Computed values

orthorhombic Hf0.5Zr0.5O2 between W(001) electrodes with 6.0 more O per nm², Hf atom (bonded to 7 O at 2.04 to 2.40 Å; 3.0 Å into the orthorhombic Hf0.5Zr0.5O2 from the electrode's outer plane that the polarization points away from) in a stack
functional: PBEsol ΔSCF on r2SCAN geometries
remark: atoms' shifts narrowly missed their lab check; one small model of the interface; the stack has a lower, rebuilt form; the oxide's binding energies are probably too high
Hf 4f XPS binding energy difference (solid vs. Fermi level minus gas-phase HfF4 vs. vacuum level): -8.67 eV

otherwise H-terminated Ge(110), band of the bend of GeH bonded to two Ge (the higher in wavenumber of 2 such; one mode per cell) at the reacting site after the step GeH3* → GeH* + H2(g) (at two bonded surface atoms (Ge-GeH3 and Ge-H)), cell area 1.4 nm²
functional: PBEsol
remark: the product may have lower forms
harmonic normal-mode frequency: 507 cm^-1

β-Si3N4 (P6_3/m), Ti substituting for Si (TiSi), defect charge q = 0, orientation-averaged
functional: r2SCAN + T-matrix and Boltzmann transport
remark: this method missed its lab check; this method makes the pure crystal's conductivity far too high; a defect's relative effect may be much too large
concentration of defects at which the phonon thermal conductivity at 300 K falls by 10%: 7.5e+18 per cm³
concentration of defects at which the phonon thermal conductivity at 300 K falls by 50%: 1.1e+20 per cm³

O vacancy near the interface of m-HfO2(001) on a-SiO2, 1.9 Å from interface 2 in a-SiO2, coordinated by 2 Si
functional: HSE06
remark: one site in one model
total spin magnetization in charge state +1: 1 μ_B
R_min(Si-Si) across the vacancy (charge +1): 2.79 Å
largest Hirshfeld-projected spin on any one atom, an Si atom, charge state +1: 0.34 μ_B